Relaxed structures from a DFT study of these cases:
- H2 adsorbed on amorphous HfO2 with 6.7 OH per nm², carrying the product of O-H* + MoO2Br2 → O-MoO2Br* + HBr
- the reaction MoO2Br* + H2 → MoHO2* + HBr on amorphous HfO2 with 6.7 OH per nm², carrying the product of O-H* + MoO2Br2 → O-MoO2Br* + HBr
- the reaction MoO2Br* + H2 → MoHOBr(OH)* on amorphous HfO2 with 6.7 OH per nm², carrying the product of O-H* + MoO2Br2 → O-MoO2Br* + HBr

They can include metastable forms and reference structures, such as a clean host or a free molecule. Learned potentials proposed many of the starting structures, and made any amorphous part.

A slab (BrH15Hf28MoO65), relaxed in r2SCAN+rVV10 with the first 49 atoms held:
110
Lattice="11.0452 0 0 -0.3012 10.8186 0 0 0 30" pbc="T T F"
H 3.936 6.808 6
O 4.146 7.474 6.655
H 0.503 1.544 7.021
H 2.618 3.776 7.006
O 1.034 0.885 7.479
O 1.971 3.436 7.627
H 6.892 8.544 7.691
O 1.544 9.102 7.87
O 9.528 8.735 8.066
Hf 3.057 7.979 8.209
H 4.377 10.627 8.22
O 2.018 6.307 8.3
O 4.565 9.685 8.312
O 6.901 8.256 8.61
Hf -0.088 9.996 8.558
O 10.165 4.413 8.75
Hf 2.333 1.742 8.914
O 4.261 1.958 8.916
Hf 1.026 4.792 8.981
H 6.879 6.044 8.958
O 9.872 0.572 9.287
O 6.962 5.309 9.578
O 7.57 2.533 9.751
Hf 8.725 8.243 9.782
O 1.72 0.124 9.932
Hf 5.617 9.168 10.042
O 1.548 3.061 10.13
Hf 8.717 4.309 10.109
O 3.958 7.954 10.117
Hf 5.618 2.347 10.356
O 9.403 6.454 10.39
O 10.53 9.066 10.431
O 5.564 0.263 10.567
Hf 8.797 1.012 10.78
O 7.66 9.826 10.836
O 0.983 5.385 10.872
O 5.046 4.194 10.951
O 6.887 7.56 10.973
O 9.74 2.813 11.216
Hf 6.206 5.764 11.69
O 1.466 8.172 11.661
Hf 0.732 10.249 11.7
Hf -0.152 6.857 11.828
Hf 0.517 3.438 11.92
O 7.726 4.499 11.956
O 4.279 2.08 12.061
O 6.846 1.814 12.203
Hf 3.387 7.977 12.179
O 5.192 9.052 12.168
O 9.954 0.167 12.265
O 0.978 1.476 12.335
O 4.17 6.115 12.326
Hf 5.17 0.305 12.639
O 10.293 5.038 12.589
O 2.798 10.174 12.556
Hf 4.013 4.005 12.746
O 9.407 8.104 12.788
Hf 7.381 8.674 12.765
O 2.082 3.858 13.159
O 6.767 6.858 13.484
O 6.687 10.441 13.518
Hf 7.469 3.132 13.613
O 5.758 4.247 13.588
O 0.452 9.911 13.727
O 0.41 6.868 13.897
Hf 10.782 1.064 13.985
O -0.087 3.152 14.221
O 8.848 1.725 14.271
O 3.039 8.111 14.256
O 4.423 0.191 14.525
Hf 10.215 5.156 14.571
Hf 10.16 8.608 14.739
O 8.264 4.716 14.798
H 5.724 4.938 14.843
Hf 2.253 10.096 14.754
O 7.948 8.752 14.874
O 3.175 5.191 14.992
O 1.571 1.229 15.062
O 6.533 1.872 15.056
Hf 7.912 0.143 15.162
Hf 1.833 3.325 15.158
O 3.885 2.888 15.324
Hf 7.447 6.673 15.447
Hf 1.914 6.809 15.369
O 9.624 10.527 15.389
O 9.492 6.849 15.564
O 0.736 5.053 15.809
O 5.797 5.358 15.776
O 0.997 8.62 15.852
Hf 4.925 1.349 16.101
H 5.287 8.273 16.53
Hf 4.152 4.648 16.738
O 6.151 7.893 16.733
O 3.162 10.651 16.682
O 6.593 0.062 16.8
O 2.327 3.6 17.241
O 2.996 6.446 17.158
H 6.171 10.088 17.343
H 2.729 10.482 17.524
O 5.046 2.847 17.591
O 7.682 6.239 17.557
H 1.653 4.154 17.651
H 3.159 7.014 17.926
H 8.665 8.953 18.132
H 5.574 2.957 18.386
O 5.123 5.426 18.479
Mo 6.29 6.775 18.533
H 8.337 9.39 18.639
Br 4.573 8.651 19.136
O 6.958 6.9 20.069

A slab (BrH15Hf28MoO65), relaxed in r2SCAN+rVV10 with the first 49 atoms held:
110
Lattice="11.0452 0 0 -0.3012 10.8186 0 0 0 30" pbc="T T F"
H 3.936 6.808 6
O 4.146 7.474 6.655
H 0.503 1.544 7.021
H 2.618 3.776 7.006
O 1.034 0.885 7.479
O 1.971 3.436 7.627
H 6.892 8.544 7.691
O 1.544 9.102 7.87
O 9.528 8.735 8.066
Hf 3.057 7.979 8.209
H 4.377 10.627 8.22
O 2.018 6.307 8.3
O 4.565 9.685 8.312
O 6.901 8.256 8.61
Hf -0.088 9.996 8.558
O 10.165 4.413 8.75
Hf 2.333 1.742 8.914
O 4.261 1.958 8.916
Hf 1.026 4.792 8.981
H 6.879 6.044 8.958
O 9.872 0.572 9.287
O 6.962 5.309 9.578
O 7.57 2.533 9.751
Hf 8.725 8.243 9.782
O 1.72 0.124 9.932
Hf 5.617 9.168 10.042
O 1.548 3.061 10.13
Hf 8.717 4.309 10.109
O 3.958 7.954 10.117
Hf 5.618 2.347 10.356
O 9.403 6.454 10.39
O 10.53 9.066 10.431
O 5.564 0.263 10.567
Hf 8.797 1.012 10.78
O 7.66 9.826 10.836
O 0.983 5.385 10.872
O 5.046 4.194 10.951
O 6.887 7.56 10.973
O 9.74 2.813 11.216
Hf 6.206 5.764 11.69
O 1.466 8.172 11.661
Hf 0.732 10.249 11.7
Hf -0.152 6.857 11.828
Hf 0.517 3.438 11.92
O 7.726 4.499 11.956
O 4.279 2.08 12.061
O 6.846 1.814 12.203
Hf 3.387 7.977 12.179
O 5.192 9.052 12.168
O 9.953 0.167 12.265
O 0.977 1.476 12.335
O 4.171 6.115 12.326
Hf 5.17 0.305 12.639
O 10.292 5.037 12.588
O 2.797 10.174 12.556
Hf 4.013 4.005 12.748
O 9.408 8.104 12.789
Hf 7.382 8.674 12.765
O 2.082 3.855 13.158
O 6.768 6.858 13.484
O 6.688 10.441 13.517
Hf 7.468 3.134 13.613
O 5.758 4.249 13.59
O 0.452 9.911 13.727
O 0.41 6.867 13.896
Hf 10.782 1.063 13.984
O -0.086 3.151 14.221
O 8.848 1.727 14.269
O 3.04 8.11 14.255
O 4.424 0.188 14.525
Hf 10.216 5.156 14.571
Hf 10.161 8.608 14.741
O 8.264 4.716 14.8
H 5.721 4.951 14.842
Hf 2.254 10.095 14.754
O 7.948 8.751 14.874
O 3.176 5.187 14.987
O 1.571 1.227 15.062
O 6.533 1.87 15.054
Hf 7.912 0.145 15.159
Hf 1.833 3.324 15.158
O 3.886 2.886 15.323
Hf 7.45 6.676 15.449
Hf 1.917 6.807 15.367
O 9.624 10.528 15.389
O 9.493 6.848 15.563
O 0.737 5.052 15.807
O 5.793 5.371 15.776
O 0.999 8.619 15.851
Hf 4.925 1.347 16.101
H 5.305 8.29 16.557
Hf 4.151 4.644 16.735
O 3.164 10.65 16.682
O 6.597 0.064 16.802
O 6.169 7.906 16.753
O 3.003 6.443 17.148
O 2.331 3.595 17.239
H 6.174 10.095 17.352
H 2.734 10.476 17.525
O 5.052 2.845 17.588
O 7.677 6.23 17.558
H 1.663 4.145 17.666
H 3.145 6.997 17.931
H 5.578 2.957 18.383
O 5.118 5.411 18.486
Mo 6.282 6.764 18.531
Br 4.546 8.626 19.135
H 2.709 5.391 20.043
H 1.99 5.578 20.074
O 6.957 6.912 20.062

A slab (H14Hf28MoO65), relaxed in r2SCAN+rVV10 with the first 49 atoms held:
108
Lattice="11.0452 0 0 -0.3012 10.8186 0 0 0 30" pbc="T T F"
H 3.936 6.808 6
O 4.146 7.474 6.655
H 0.503 1.544 7.021
H 2.618 3.776 7.006
O 1.034 0.885 7.479
O 1.971 3.436 7.627
H 6.892 8.544 7.691
O 1.544 9.102 7.87
O 9.528 8.735 8.066
Hf 3.057 7.979 8.209
H 4.377 10.627 8.22
O 2.018 6.307 8.3
O 4.565 9.685 8.312
O 6.901 8.256 8.61
Hf -0.088 9.996 8.558
O 10.165 4.413 8.75
Hf 2.333 1.742 8.914
O 4.261 1.958 8.916
Hf 1.026 4.792 8.981
H 6.879 6.044 8.958
O 9.872 0.572 9.287
O 6.962 5.309 9.578
O 7.57 2.533 9.751
Hf 8.725 8.243 9.782
O 1.72 0.124 9.932
Hf 5.617 9.168 10.042
O 1.548 3.061 10.13
Hf 8.717 4.309 10.109
O 3.958 7.954 10.117
Hf 5.618 2.347 10.356
O 9.403 6.454 10.39
O 10.53 9.066 10.431
O 5.564 0.263 10.567
Hf 8.797 1.012 10.78
O 7.66 9.826 10.836
O 0.983 5.385 10.872
O 5.046 4.194 10.951
O 6.887 7.56 10.973
O 9.74 2.813 11.216
Hf 6.206 5.764 11.69
O 1.466 8.172 11.661
Hf 0.732 10.249 11.7
Hf -0.152 6.857 11.828
Hf 0.517 3.438 11.92
O 7.726 4.499 11.956
O 4.279 2.08 12.061
O 6.846 1.814 12.203
Hf 3.387 7.977 12.179
O 5.192 9.052 12.168
O 9.96 0.164 12.261
O 0.984 1.474 12.334
O 4.164 6.113 12.323
Hf 5.169 0.303 12.637
O 10.289 5.035 12.585
O 2.8 10.171 12.562
Hf 4.015 4.008 12.748
O 9.408 8.1 12.789
Hf 7.378 8.666 12.766
O 2.085 3.851 13.157
O 6.746 6.866 13.48
O 6.69 10.44 13.51
Hf 7.467 3.139 13.614
O 5.754 4.247 13.603
O 0.455 9.905 13.725
O 0.415 6.86 13.888
Hf 10.785 1.061 13.98
O -0.081 3.145 14.216
O 8.853 1.733 14.253
O 3.056 8.102 14.263
O 4.432 0.178 14.532
Hf 10.211 5.151 14.567
Hf 10.16 8.606 14.74
O 8.26 4.718 14.808
Hf 2.255 10.089 14.753
H 5.728 4.947 14.877
O 7.958 8.752 14.877
O 3.183 5.167 14.991
Hf 7.918 0.148 15.145
O 1.575 1.215 15.066
O 6.551 1.879 15.081
Hf 1.836 3.314 15.154
O 3.886 2.861 15.345
Hf 1.912 6.794 15.355
O 9.631 10.53 15.384
Hf 7.45 6.692 15.469
O 9.501 6.842 15.553
O 0.737 5.041 15.799
O 5.804 5.353 15.814
O 1.005 8.61 15.845
Hf 4.943 1.324 16.109
H 5.04 8.162 16.257
O 5.941 8 16.569
Hf 4.145 4.613 16.747
O 3.166 10.62 16.699
O 6.273 10.781 16.744
H 6.11 9.847 16.983
O 2.312 3.582 17.244
O 2.954 6.409 17.151
O 7.585 6.584 17.537
H 2.636 10.565 17.499
O 5.048 2.818 17.611
H 1.641 4.149 17.642
H 3.183 6.972 17.903
H 5.566 2.937 18.411
Mo 6.022 6.948 18.415
H 4.61 7.996 18.408
O 5.053 5.441 18.497
O 6.495 7.521 19.922

A slab (H14Hf28MoO65), relaxed in r2SCAN+rVV10 with the first 49 atoms held:
108
Lattice="11.0452 0 0 -0.3012 10.8186 0 0 0 30" pbc="T T F"
H 3.936 6.808 6
O 4.146 7.474 6.655
H 0.503 1.544 7.021
H 2.618 3.776 7.006
O 1.034 0.885 7.479
O 1.971 3.436 7.627
H 6.892 8.544 7.691
O 1.544 9.102 7.87
O 9.528 8.735 8.066
Hf 3.057 7.979 8.209
H 4.377 10.627 8.22
O 2.018 6.307 8.3
O 4.565 9.685 8.312
O 6.901 8.256 8.61
Hf -0.088 9.996 8.558
O 10.165 4.413 8.75
Hf 2.333 1.742 8.914
O 4.261 1.958 8.916
Hf 1.026 4.792 8.981
H 6.879 6.044 8.958
O 9.872 0.572 9.287
O 6.962 5.309 9.578
O 7.57 2.533 9.751
Hf 8.725 8.243 9.782
O 1.72 0.124 9.932
Hf 5.617 9.168 10.042
O 1.548 3.061 10.13
Hf 8.717 4.309 10.109
O 3.958 7.954 10.117
Hf 5.618 2.347 10.356
O 9.403 6.454 10.39
O 10.53 9.066 10.431
O 5.564 0.263 10.567
Hf 8.797 1.012 10.78
O 7.66 9.826 10.836
O 0.983 5.385 10.872
O 5.046 4.194 10.951
O 6.887 7.56 10.973
O 9.74 2.813 11.216
Hf 6.206 5.764 11.69
O 1.466 8.172 11.661
Hf 0.732 10.249 11.7
Hf -0.152 6.857 11.828
Hf 0.517 3.438 11.92
O 7.726 4.499 11.956
O 4.279 2.08 12.061
O 6.846 1.814 12.203
Hf 3.387 7.977 12.179
O 5.192 9.052 12.168
O 9.966 0.167 12.257
O 0.987 1.48 12.338
O 4.172 6.116 12.328
Hf 5.167 0.303 12.636
O 10.291 5.038 12.587
O 2.801 10.176 12.557
Hf 4.016 4.002 12.745
O 9.404 8.111 12.785
Hf 7.377 8.668 12.767
O 2.084 3.871 13.164
O 6.767 6.854 13.489
O 6.691 10.445 13.502
Hf 7.479 3.135 13.613
O 5.758 4.234 13.59
O 0.457 9.914 13.727
O 0.411 6.87 13.887
Hf 10.784 1.066 13.983
O -0.08 3.15 14.22
O 8.852 1.724 14.25
O 3.038 8.114 14.255
O 4.426 0.194 14.53
Hf 10.206 5.154 14.57
Hf 10.152 8.614 14.736
O 8.267 4.701 14.801
Hf 2.255 10.101 14.752
H 5.764 4.889 14.857
O 7.937 8.757 14.882
O 3.187 5.205 15.007
Hf 7.906 0.139 15.149
O 1.569 1.228 15.072
O 6.56 1.878 15.098
Hf 1.84 3.326 15.159
O 3.888 2.878 15.328
Hf 1.898 6.815 15.351
O 9.624 10.53 15.387
Hf 7.427 6.693 15.471
O 9.486 6.855 15.533
O 0.735 5.053 15.804
O 5.83 5.313 15.789
O 0.992 8.622 15.85
Hf 4.937 1.34 16.107
H 5.122 7.751 16.438
Hf 4.159 4.665 16.742
O 6.046 7.812 16.711
O 3.135 10.663 16.705
O 6.229 10.72 16.714
H 6.08 9.781 16.955
O 2.979 6.481 17.144
O 2.331 3.611 17.247
H 2.554 10.683 17.47
O 5.047 2.852 17.604
H 1.645 4.168 17.634
O 7.877 6.264 17.56
H 3.041 6.929 17.99
H 5.563 2.945 18.409
O 5.056 5.577 18.422
Mo 6.534 6.573 18.675
H 6.216 8.186 19.183
O 7.124 6.14 20.193

A slab (BrH15Hf28MoO65), relaxed in r2SCAN+rVV10 with the first 49 atoms held:
110
Lattice="11.0452 0 0 -0.3012 10.8186 0 0 0 30" pbc="T T F"
H 3.936 6.808 6
O 4.146 7.474 6.655
H 0.503 1.544 7.021
H 2.618 3.776 7.006
O 1.034 0.885 7.479
O 1.971 3.436 7.627
H 6.892 8.544 7.691
O 1.544 9.102 7.87
O 9.528 8.735 8.066
Hf 3.057 7.979 8.209
H 4.377 10.627 8.22
O 2.018 6.307 8.3
O 4.565 9.685 8.312
O 6.901 8.256 8.61
Hf -0.088 9.996 8.558
O 10.165 4.413 8.75
Hf 2.333 1.742 8.914
O 4.261 1.958 8.916
Hf 1.026 4.792 8.981
H 6.879 6.044 8.958
O 9.872 0.572 9.287
O 6.962 5.309 9.578
O 7.57 2.533 9.751
Hf 8.725 8.243 9.782
O 1.72 0.124 9.932
Hf 5.617 9.168 10.042
O 1.548 3.061 10.13
Hf 8.717 4.309 10.109
O 3.958 7.954 10.117
Hf 5.618 2.347 10.356
O 9.403 6.454 10.39
O 10.53 9.066 10.431
O 5.564 0.263 10.567
Hf 8.797 1.012 10.78
O 7.66 9.826 10.836
O 0.983 5.385 10.872
O 5.046 4.194 10.951
O 6.887 7.56 10.973
O 9.74 2.813 11.216
Hf 6.206 5.764 11.69
O 1.466 8.172 11.661
Hf 0.732 10.249 11.7
Hf -0.152 6.857 11.828
Hf 0.517 3.438 11.92
O 7.726 4.499 11.956
O 4.279 2.08 12.061
O 6.846 1.814 12.203
Hf 3.387 7.977 12.179
O 5.192 9.052 12.168
O 9.952 0.167 12.266
O 0.977 1.475 12.335
O 4.17 6.115 12.325
Hf 5.171 0.305 12.639
O 10.292 5.037 12.588
O 2.797 10.173 12.557
Hf 4.013 4.006 12.747
O 9.408 8.103 12.789
Hf 7.382 8.674 12.764
O 2.082 3.855 13.158
O 6.769 6.858 13.484
O 6.688 10.441 13.517
Hf 7.467 3.134 13.613
O 5.757 4.249 13.591
O 0.452 9.911 13.727
O 0.411 6.866 13.896
Hf 10.782 1.063 13.985
O -0.086 3.151 14.22
O 8.848 1.727 14.27
O 3.04 8.109 14.256
O 4.425 0.188 14.526
Hf 10.215 5.155 14.571
Hf 10.161 8.608 14.741
O 8.263 4.717 14.799
H 5.718 4.954 14.843
Hf 2.254 10.095 14.753
O 7.948 8.751 14.873
O 3.174 5.187 14.989
O 1.572 1.227 15.061
O 6.532 1.87 15.053
Hf 7.913 0.146 15.16
Hf 1.833 3.324 15.157
O 3.886 2.886 15.325
Hf 7.451 6.675 15.448
Hf 1.915 6.807 15.369
O 9.624 10.528 15.39
O 9.494 6.848 15.563
O 0.736 5.051 15.808
O 5.791 5.374 15.776
O 0.999 8.619 15.851
Hf 4.925 1.348 16.101
H 5.312 8.3 16.561
Hf 4.15 4.644 16.738
O 3.164 10.651 16.682
O 6.6 0.068 16.805
O 6.173 7.91 16.754
O 2.327 3.597 17.24
O 2.995 6.438 17.157
H 6.177 10.103 17.359
H 2.734 10.478 17.525
O 5.049 2.845 17.59
O 7.678 6.229 17.557
H 1.653 4.149 17.653
H 3.16 7.01 17.923
H 5.572 2.954 18.388
O 5.121 5.414 18.484
Mo 6.284 6.767 18.529
Br 4.539 8.626 19.128
O 6.958 6.921 20.06
H 0.61 5.644 22.685
H 0.386 4.958 22.855

A slab (BrH15Hf28MoO65), relaxed in r2SCAN+rVV10 with the first 49 atoms held:
110
Lattice="11.0452 0 0 -0.3012 10.8186 0 0 0 30" pbc="T T F"
H 3.936 6.808 6
O 4.146 7.474 6.655
H 0.503 1.544 7.021
H 2.618 3.776 7.006
O 1.034 0.885 7.479
O 1.971 3.436 7.627
H 6.892 8.544 7.691
O 1.544 9.102 7.87
O 9.528 8.735 8.066
Hf 3.057 7.979 8.209
H 4.377 10.627 8.22
O 2.018 6.307 8.3
O 4.565 9.685 8.312
O 6.901 8.256 8.61
Hf -0.088 9.996 8.558
O 10.165 4.413 8.75
Hf 2.333 1.742 8.914
O 4.261 1.958 8.916
Hf 1.026 4.792 8.981
H 6.879 6.044 8.958
O 9.872 0.572 9.287
O 6.962 5.309 9.578
O 7.57 2.533 9.751
Hf 8.725 8.243 9.782
O 1.72 0.124 9.932
Hf 5.617 9.168 10.042
O 1.548 3.061 10.13
Hf 8.717 4.309 10.109
O 3.958 7.954 10.117
Hf 5.618 2.347 10.356
O 9.403 6.454 10.39
O 10.53 9.066 10.431
O 5.564 0.263 10.567
Hf 8.797 1.012 10.78
O 7.66 9.826 10.836
O 0.983 5.385 10.872
O 5.046 4.194 10.951
O 6.887 7.56 10.973
O 9.74 2.813 11.216
Hf 6.206 5.764 11.69
O 1.466 8.172 11.661
Hf 0.732 10.249 11.7
Hf -0.152 6.857 11.828
Hf 0.517 3.438 11.92
O 7.726 4.499 11.956
O 4.279 2.08 12.061
O 6.846 1.814 12.203
Hf 3.387 7.977 12.179
O 5.192 9.052 12.168
O 9.965 0.162 12.256
O 0.982 1.478 12.336
O 4.171 6.116 12.326
Hf 5.171 0.304 12.638
O 10.292 5.037 12.589
O 2.8 10.172 12.556
Hf 4.013 4.005 12.747
O 9.408 8.104 12.79
Hf 7.381 8.676 12.768
O 2.081 3.857 13.159
O 6.77 6.859 13.486
O 6.685 10.441 13.527
Hf 7.469 3.136 13.61
O 5.757 4.25 13.59
O 0.455 9.91 13.727
O 0.412 6.867 13.896
Hf 10.785 1.063 13.98
O 8.848 1.72 14.235
O -0.087 3.149 14.225
O 3.043 8.11 14.257
O 4.42 0.205 14.521
Hf 10.217 5.154 14.572
Hf 10.162 8.608 14.74
O 8.266 4.71 14.806
H 5.72 4.952 14.842
Hf 2.256 10.096 14.753
O 7.95 8.752 14.879
O 3.176 5.187 14.988
O 1.572 1.227 15.063
O 6.548 1.88 15.073
Hf 7.919 0.155 15.166
Hf 1.834 3.322 15.158
O 3.888 2.887 15.328
Hf 1.917 6.807 15.368
O 9.628 10.529 15.386
Hf 7.451 6.678 15.451
O 9.494 6.847 15.561
O 0.737 5.052 15.808
O 5.794 5.371 15.776
O 1 8.618 15.851
Hf 4.93 1.344 16.104
H 5.28 8.256 16.539
Hf 4.152 4.64 16.735
O 6.155 7.905 16.747
O 3.168 10.643 16.68
O 6.579 0.038 16.788
H 8.74 2.289 17.001
O 2.325 3.6 17.241
O 2.998 6.437 17.156
H 6.147 10.045 17.3
H 9.127 1.765 17.366
H 2.752 10.45 17.525
O 5.046 2.841 17.594
H 1.651 4.161 17.642
O 7.679 6.241 17.56
H 3.157 7.004 17.926
H 5.56 2.951 18.397
O 5.125 5.406 18.484
Mo 6.279 6.765 18.532
Br 4.53 8.614 19.137
O 6.951 6.916 20.064

A slab (BrH13Hf28MoO65), relaxed in r2SCAN+rVV10 with the first 49 atoms held:
108
Lattice="11.0452 0 0 -0.3012 10.8186 0 0 0 30" pbc="T T F"
H 3.936 6.808 6
O 4.146 7.474 6.655
H 0.503 1.544 7.021
H 2.618 3.776 7.006
O 1.034 0.885 7.479
O 1.971 3.436 7.627
H 6.892 8.544 7.691
O 1.544 9.102 7.87
O 9.528 8.735 8.066
Hf 3.057 7.979 8.209
H 4.377 10.627 8.22
O 2.018 6.307 8.3
O 4.565 9.685 8.312
O 6.901 8.256 8.61
Hf -0.088 9.996 8.558
O 10.165 4.413 8.75
Hf 2.333 1.742 8.914
O 4.261 1.958 8.916
Hf 1.026 4.792 8.981
H 6.879 6.044 8.958
O 9.872 0.572 9.287
O 6.962 5.309 9.578
O 7.57 2.533 9.751
Hf 8.725 8.243 9.782
O 1.72 0.124 9.932
Hf 5.617 9.168 10.042
O 1.548 3.061 10.13
Hf 8.717 4.309 10.109
O 3.958 7.954 10.117
Hf 5.618 2.347 10.356
O 9.403 6.454 10.39
O 10.53 9.066 10.431
O 5.564 0.263 10.567
Hf 8.797 1.012 10.78
O 7.66 9.826 10.836
O 0.983 5.385 10.872
O 5.046 4.194 10.951
O 6.887 7.56 10.973
O 9.74 2.813 11.216
Hf 6.206 5.764 11.69
O 1.466 8.172 11.661
Hf 0.732 10.249 11.7
Hf -0.152 6.857 11.828
Hf 0.517 3.438 11.92
O 7.726 4.499 11.956
O 4.279 2.08 12.061
O 6.846 1.814 12.203
Hf 3.387 7.977 12.179
O 5.192 9.052 12.168
O 9.954 0.167 12.265
O 0.978 1.476 12.335
O 4.171 6.115 12.325
Hf 5.169 0.305 12.639
O 10.292 5.038 12.588
O 2.798 10.174 12.556
Hf 4.014 4.005 12.747
O 9.408 8.104 12.789
Hf 7.382 8.674 12.764
O 2.082 3.856 13.158
O 6.769 6.858 13.484
O 6.688 10.441 13.517
Hf 7.468 3.134 13.612
O 5.757 4.249 13.59
O 0.452 9.911 13.727
O 0.411 6.867 13.896
Hf 10.782 1.063 13.984
O -0.086 3.151 14.22
O 8.848 1.727 14.269
O 3.04 8.11 14.256
O 4.425 0.187 14.526
Hf 10.215 5.155 14.571
Hf 10.161 8.608 14.741
O 8.263 4.717 14.799
H 5.72 4.952 14.843
Hf 2.254 10.094 14.755
O 7.949 8.752 14.874
O 3.175 5.188 14.988
O 1.572 1.227 15.061
O 6.533 1.871 15.054
Hf 7.912 0.146 15.159
Hf 1.833 3.323 15.157
O 3.886 2.886 15.324
Hf 7.451 6.676 15.449
Hf 1.916 6.807 15.368
O 9.624 10.528 15.389
O 9.494 6.848 15.562
O 0.737 5.051 15.807
O 5.792 5.372 15.776
O 0.999 8.619 15.851
Hf 4.926 1.347 16.101
H 5.305 8.291 16.554
Hf 4.151 4.644 16.737
O 3.162 10.651 16.683
O 6.598 0.065 16.802
O 6.169 7.908 16.751
O 2.327 3.597 17.239
O 2.995 6.438 17.157
H 6.174 10.095 17.35
H 2.731 10.48 17.525
O 5.048 2.845 17.589
O 7.679 6.233 17.557
H 1.653 4.15 17.651
H 3.158 7.009 17.924
H 5.572 2.956 18.386
O 5.121 5.413 18.483
Mo 6.284 6.767 18.529
Br 4.542 8.628 19.129
O 6.957 6.918 20.061
